HSE predicts that the (112̄0) face of MgAcReO₆ (space group P312) (t_film = 10.5 Å) has an electron affinity (EA) of 5.15 eV.
HSE predicts that the (110) face of Na₄InBr₅ (space group I4/m) (t_film = 13.5 Å) has an electron affinity (EA) of 1.48 eV.
r2SCAN+SOC predicts that the (11-20) surface of KLiHgF6 (space group P312) (8.1 Å film) (remark: doubtful: the cells may differ in a second way, such as a distortion that only some of them made, so their differences needn't come from the stated change) has an electron affinity (EA) of 7.75 eV.
LDA gives a free-standing 2D crystal of ScBiSb₂Se₆ (space group Cm) (1L) (remark: doubtful) an electron affinity (EA) of 4.74 eV.
LAK predicts that the (110) face of LiCaCoH₆ (space group F4̄3m) (t_film = 4.7 Å) has an electron affinity (EA) of 2.02 eV.
vdW-DF-cx predicts that a Ni-for-Co substitution (NiCo) in a sheet of AuCoF₆ (on 1 of 4 sublattice sites) has an electron affinity (EA) of 7.66 eV.
HISS gives a (100)-oriented film of SrB₂C₂ (thickness ≈ 8 Å, indexed as {110} in the underlying tetragonal cell) an electron affinity (EA) of 3.18 eV.
vdW-DF-C09 gives the (001) face of PbAl₂TiO₆ (space group C2/c) (t_film = 8.3 Å) an electron affinity (EA) of 3.64 eV.
r²SCAN gives the (101̄1) face of PdTl₂F₆ (space group P3̄m1) (t_film = 10.4 Å) an electron affinity (EA) of 5.80 eV.
r²SCAN predicts that the (010) face of CdHg₄ZnS₆ (space group Cm) (t_film = 12.2 Å) has an electron affinity (EA) of 4.92 eV.
r2SCAN+rVV10 predicts that the (001) surface of GeO2 (space group C2/m) (6.0 Å film) has an electron affinity (EA) of 5.24 eV.
GGA-PBEsol gives the (110) face of ZnSiSb₂ (space group I4̄2d) (t_film = 10.7 Å) an electron affinity (EA) of 4.47 eV.
HSE gives the (110) surface of Sc2CrF8 (space group C2/m) (15.3 Å film) an electron affinity (EA) of 3.59 eV.
r²SCAN gives a free-standing 2D crystal of CaTlBr₃ an electron affinity (EA) of 2.43 eV.
HISS predicts that the (110) surface of CsInBr3 (space group Fm-3m) (12.1 Å film) has an electron affinity (EA) of 4.25 eV.
r²SCAN predicts that the (100) surface of Mg3MnO4 (space group I4/mmm) (10.6 Å film) (remark: not the ground state) has an electron affinity (EA) of 1.71 eV.
LDA gives the (112̄0) face of Li₄ZnN₂ (space group R3̄m) (t_film = 9.0 Å) an electron affinity (EA) of 2.93 eV.
r2SCAN-L predicts that the (101) face of AuGaSe₂ (space group I4̄2m) (t_film = 15.4 Å) has an electron affinity (EA) of 4.38 eV.
r²SCAN predicts that the (010) face of In₅NP₃As (space group Cm) (t_film = 6.1 Å) has an electron affinity (EA) of 4.21 eV.
rSCAN gives the (110) face of KHS (space group Pmc2₁) (t_film = 4.1 Å) an electron affinity (EA) of 1.01 eV.
rVV10 gives a free-standing 2D crystal of BiSe₂ (space group C2/m) (2-layer stack) an electron affinity (EA) of 4.21 eV.
GGA-PBEsol predicts that a neutral Sn vacancy in a sheet of SnTiO3 (30-atom cell) (remark: doubtful) has an electron affinity (EA) of 3.60 eV.
rVV10 gives a sheet of ScOBr (space group Pmmn) (3 layers) an electron affinity (EA) of 4.13 eV.
rVV10 gives a free-standing 2D crystal of AsP (space group P2₁/m) (2-layer stack) an electron affinity (EA) of 4.43 eV.